Nb [Im-3m], chlorine interstitial migration by PBEsol + harmonic transition-state theory on rescaled r2SCAN geometries and vibrations (remark: not checked against measurements) -> log₁₀[D(100 °C)/(m² s⁻¹)] -21.5, log₁₀[D(400 °C)/(m² s⁻¹)] -15.0, log₁₀[D(800 °C)/(m² s⁻¹)] -11.9, diffusion activation energy Q (from the slope of the Arrhenius plot at 400 °C) 1.09 eV, log10 D_0 (D_0 in m²/s, T = 400 °C) -6.8
additional Cl atom in a-Ti35Al15N50, averaged over cells, tunneling neglected by PBEsol + harmonic transition-state theory on rescaled r2SCAN geometries and vibrations (remark: not checked against measurements; the glass itself settled at a site, which makes this unsure; the glass itself settled at a saddle, which makes this unsure; a cell of the glass isn't fully settled; the settled glass's own saddles weren't calculated, which makes the barrier unsure; a most stable site has a host atom moved to another place, and a lower one may have been missed; one hop may have a higher saddle; an unconverged hop may be higher; leaves out a cell with no converged saddle; for H in metallic glasses such barriers are mostly above the measured ones; a learned potential made the glass; may be off by several orders of magnitude) -> diffusion coefficient at 25 °C as log₁₀(D/(m²/s)) -73.1, diffusion coefficient at 100 °C as log₁₀(D/(m²/s)) -59.8, diffusion coefficient at 400 °C as log₁₀(D/(m²/s)) -36.2
additional N atom in a-W4N, averaged over cells, tunneling neglected by PBEsol + harmonic transition-state theory on rescaled r2SCAN geometries and vibrations (remark: not checked against measurements; the glass itself settled at a site, which makes this unsure; the glass itself settled at a saddle, which makes this unsure; exchange with the host's own atoms wasn't searched, and may be easier; for H in metallic glasses such barriers are mostly above the measured ones; a learned potential made the glass; may be off by several orders of magnitude) -> diffusion coefficient at 25 °C as log₁₀(D/(m²/s)) -42.0, diffusion coefficient at 100 °C as log₁₀(D/(m²/s)) -34.9, diffusion coefficient at 400 °C as log₁₀(D/(m²/s)) -22.2
RhSi [Pnma], carbon interstitial migration, direction of minimum diffusion coefficient: [010] by RPBE + harmonic transition-state theory on rescaled r2SCAN geometries and vibrations (remark: not checked against measurements) -> log₁₀[D(100 °C)/(m² s⁻¹)] -21.3, log₁₀[D(400 °C)/(m² s⁻¹)] -14.7, log₁₀[D(800 °C)/(m² s⁻¹)] -11.6, diffusion activation energy Q (from the slope of the Arrhenius plot at 400 °C) 1.10 eV, log10 D_0 (D_0 in m²/s, T = 400 °C) -6.4
TaSi2 [P6_222], phosphorus interstitial migration, phosphorus substitutes for and ejects a lattice silicon atom during migration, within the (001) plane, where diffusion is slowest by r2SCAN+rVV10 + harmonic transition-state theory on rescaled r2SCAN geometries and vibrations (remark: not checked against measurements; one saddle of the network is mostly a move of host atoms, with an assumed prefactor; most of the impurity would be trapped at vacancies, so a measured diffusivity would be lower) -> log₁₀[D(100 °C)/(m² s⁻¹)] -18.6, log₁₀[D(400 °C)/(m² s⁻¹)] -13.0, log₁₀[D(800 °C)/(m² s⁻¹)] -10.4, diffusion activation energy Q (from the slope of the Arrhenius plot at 400 °C) 0.92 eV, log10 D_0 (D_0 in m²/s, T = 400 °C) -6.1
Ta5N6 [P6_3/mcm], carbon interstitial migration, resting configuration: C substituting for N, displaced N atom pushed off its site, minimum-diffusivity direction [001] by r2SCAN+rVV10 + harmonic transition-state theory on rescaled r2SCAN geometries and vibrations (remark: not checked against measurements; the real crystal is probably full of vacancies, unlike this ideal one; most of the impurity would be trapped at vacancies, so a measured diffusivity would be lower) -> log₁₀[D(100 °C)/(m² s⁻¹)] -54.9, log₁₀[D(400 °C)/(m² s⁻¹)] -33.0, log₁₀[D(800 °C)/(m² s⁻¹)] -22.9, diffusion activation energy Q (from the slope of the Arrhenius plot at 400 °C) 3.62 eV, log10 D_0 (D_0 in m²/s, T = 400 °C) -5.9
TiSi2 [Cmcm], bromine interstitial migration, resting configuration: Br substituting for Si, displaced Si atom pushed off its site, minimum-diffusivity direction [010] by r2SCAN+rVV10 + harmonic transition-state theory on rescaled r2SCAN geometries and vibrations (remark: not checked against measurements; the lowest interstitial has a host atom off its site, which may take a high barrier to reach; the small cell strains the saddle, raising its energy; the barrier for three-dimensional diffusion is at rougher settings; one hop wasn't confirmed by a DFT saddle, so a barrier may be higher; a lower path may have been missed; most of the impurity would be trapped at vacancies, so a measured diffusivity would be lower; reaching this path from the most stable site may cost more) -> log₁₀[D(100 °C)/(m² s⁻¹)] -35.4, log₁₀[D(400 °C)/(m² s⁻¹)] -22.7, log₁₀[D(800 °C)/(m² s⁻¹)] -16.8, diffusion activation energy Q (from the slope of the Arrhenius plot at 400 °C) 2.11 eV, log10 D_0 (D_0 in m²/s, T = 400 °C) -6.9
CoAl [Pm-3m], phosphorus interstitial migration by RPBE + harmonic transition-state theory on rescaled r2SCAN geometries and vibrations (remark: not checked against measurements; run without spin, though r2SCAN would give the crystal moments; the small cell strains the interstitial, raising its energy; the small cell strains the saddle, raising its energy; most of the impurity would be trapped at vacancies, so a measured diffusivity would be lower) -> log₁₀[D(100 °C)/(m² s⁻¹)] -10.3, log₁₀[D(400 °C)/(m² s⁻¹)] -9.0, log₁₀[D(800 °C)/(m² s⁻¹)] -8.4, diffusion activation energy Q (from the slope of the Arrhenius plot at 400 °C) 0.22 eV, log10 D_0 (D_0 in m²/s, T = 400 °C) -7.3
Mo [Im-3m], iodine interstitial migration by RPBE + harmonic transition-state theory on rescaled r2SCAN geometries and vibrations (remark: not checked against measurements; the small cell strains the interstitial, raising its energy; the small cell strains the saddle, raising its energy; most of the impurity would be trapped at vacancies, so a measured diffusivity would be lower) -> log₁₀[D(100 °C)/(m² s⁻¹)] -15.1, log₁₀[D(400 °C)/(m² s⁻¹)] -11.9, log₁₀[D(800 °C)/(m² s⁻¹)] -10.4, diffusion activation energy Q (from the slope of the Arrhenius plot at 400 °C) 0.53 eV, log10 D_0 (D_0 in m²/s, T = 400 °C) -8.0
NbSi2 [P6_222], phosphorus interstitial migration, phosphorus substitutes for and ejects a lattice silicon atom during migration, within the (001) plane, where diffusion is slowest by PBEsol + harmonic transition-state theory on rescaled r2SCAN geometries and vibrations (remark: not checked against measurements; one saddle of the network is mostly a move of host atoms, with an assumed prefactor; most of the impurity would be trapped at vacancies, so a measured diffusivity would be lower) -> log₁₀[D(100 °C)/(m² s⁻¹)] -16.0, log₁₀[D(400 °C)/(m² s⁻¹)] -11.7, log₁₀[D(800 °C)/(m² s⁻¹)] -9.7, diffusion activation energy Q (from the slope of the Arrhenius plot at 400 °C) 0.71 eV, log10 D_0 (D_0 in m²/s, T = 400 °C) -6.4
Co [Fm-3m], S migration by the interstitial mechanism, ferromagnetic by r2SCAN + harmonic transition-state theory on rescaled RPBE geometries and vibrations (remark: not checked against measurements; this functional tends to overestimate metals' moments; most of the impurity would be trapped at vacancies, so a measured diffusivity would be lower) -> log₁₀[D(100 °C)/(m² s⁻¹)] -19.7, log₁₀[D(400 °C)/(m² s⁻¹)] -13.4, log₁₀[D(800 °C)/(m² s⁻¹)] -10.4, diffusion activation energy Q (from the slope of the Arrhenius plot at 400 °C) 1.05 eV, log10 D_0 (D_0 in m²/s, T = 400 °C) -5.5
V2AlC [P6_3/mmc], boron interstitial migration, fast-diffusion direction, parallel to the (001) plane by r2SCAN+rVV10 + harmonic transition-state theory on rescaled r2SCAN geometries and vibrations (remark: not checked against measurements; most of the impurity would be trapped at vacancies, so a measured diffusivity would be lower) -> log₁₀[D(100 °C)/(m² s⁻¹)] -17.8, log₁₀[D(400 °C)/(m² s⁻¹)] -12.9, log₁₀[D(800 °C)/(m² s⁻¹)] -10.6, diffusion activation energy Q (from the slope of the Arrhenius plot at 400 °C) 0.81 eV, log10 D_0 (D_0 in m²/s, T = 400 °C) -6.8
TiAl3 [I4/mmm], He migration by the interstitial mechanism, in the fastest direction, within the (001) plane by RPBE + harmonic transition-state theory on rescaled r2SCAN geometries and vibrations (remark: not checked against measurements; most of the impurity would be trapped at vacancies, so a measured diffusivity would be lower) -> log₁₀[D(100 °C)/(m² s⁻¹)] -13.7, log₁₀[D(400 °C)/(m² s⁻¹)] -9.9, log₁₀[D(800 °C)/(m² s⁻¹)] -8.1, diffusion activation energy Q (from the slope of the Arrhenius plot at 400 °C) 0.65 eV, log10 D_0 (D_0 in m²/s, T = 400 °C) -5.1
an extra Br atom in amorphous W2N, mean over cells, no tunneling by PBEsol + harmonic transition-state theory on rescaled r2SCAN geometries and vibrations (remark: not checked against measurements; a site's energy may be too low, if the glass itself settled; the glass itself settled at a saddle, which makes this unsure; a most stable site has a host atom moved to another place, and a lower one may have been missed; an unconverged hop may be higher; leaves out a cell with no converged saddle; for H in metallic glasses such barriers are mostly above the measured ones; a learned potential made the glass; may be off by several orders of magnitude) -> diffusion coefficient at 25 °C as log₁₀(D/(m²/s)) -79.0, diffusion coefficient at 100 °C as log₁₀(D/(m²/s)) -64.6, diffusion coefficient at 400 °C as log₁₀(D/(m²/s)) -39.2
Ti2N [P4_2/mnm], phosphorus interstitial migration, in its stable configuration P displaces N and occupies its site, along [001], where diffusion is fastest by r2SCAN+rVV10 + harmonic transition-state theory on rescaled r2SCAN geometries and vibrations (remark: not checked against measurements; the lowest interstitial has a host atom off its site, which may take a high barrier to reach; in the undisturbed crystal it would dissolve less, bind to vacancies more strongly and perhaps move faster; one saddle of the network is mostly a move of host atoms, with an assumed prefactor; a lower path may have been missed; reaching this path from the most stable site may cost more) -> log₁₀[D(100 °C)/(m² s⁻¹)] -16.7, log₁₀[D(400 °C)/(m² s⁻¹)] -12.7, log₁₀[D(800 °C)/(m² s⁻¹)] -10.9, diffusion activation energy Q (from the slope of the Arrhenius plot at 400 °C) 0.66 eV, log10 D_0 (D_0 in m²/s, T = 400 °C) -7.8
ZrSi2 [Cmcm], C migration by the interstitial mechanism, in the fastest direction, along [001] by PBEsol + harmonic transition-state theory on rescaled r2SCAN geometries and vibrations (remark: not checked against measurements; the barrier within one plane is at rougher settings; the barrier for three-dimensional diffusion is at rougher settings; one hop wasn't confirmed by a DFT saddle, so a barrier may be higher; most of the impurity would be trapped at vacancies, so a measured diffusivity would be lower) -> log₁₀[D(100 °C)/(m² s⁻¹)] -21.5, log₁₀[D(400 °C)/(m² s⁻¹)] -14.5, log₁₀[D(800 °C)/(m² s⁻¹)] -11.3, diffusion activation energy Q (from the slope of the Arrhenius plot at 400 °C) 1.15 eV, log10 D_0 (D_0 in m²/s, T = 400 °C) -5.9
Ni2Al3 [P-3m1], Cl migration by the interstitial mechanism, in the fastest direction, within the (001) plane by r2SCAN + harmonic transition-state theory (remark: not checked against measurements; the lowest interstitial has a host atom off its site, which may take a high barrier to reach; in the undisturbed crystal it would dissolve less, bind to vacancies much more strongly and perhaps move faster; the barrier for three-dimensional diffusion is at rougher settings; one hop wasn't confirmed by a DFT saddle, so a barrier may be higher; reaching this path from the most stable site may cost more) -> log₁₀[D(100 °C)/(m² s⁻¹)] -22.2, log₁₀[D(400 °C)/(m² s⁻¹)] -15.5, log₁₀[D(800 °C)/(m² s⁻¹)] -12.4, diffusion activation energy Q (from the slope of the Arrhenius plot at 400 °C) 1.12 eV, log10 D_0 (D_0 in m²/s, T = 400 °C) -7.1
Ni2Si [Pnma], sulfur interstitial migration, direction of minimum diffusion coefficient: [001] by PBEsol + harmonic transition-state theory on rescaled r2SCAN geometries and vibrations (remark: not checked against measurements; the small cell strains the interstitial, raising its energy; the small cell strains the saddle, raising its energy; an unconverged hop may be higher; most of the impurity would be trapped at vacancies, so a measured diffusivity would be lower) -> log₁₀[D(100 °C)/(m² s⁻¹)] -14.0, log₁₀[D(400 °C)/(m² s⁻¹)] -11.0, log₁₀[D(800 °C)/(m² s⁻¹)] -9.6, diffusion activation energy Q (from the slope of the Arrhenius plot at 400 °C) 0.50 eV, log10 D_0 (D_0 in m²/s, T = 400 °C) -7.3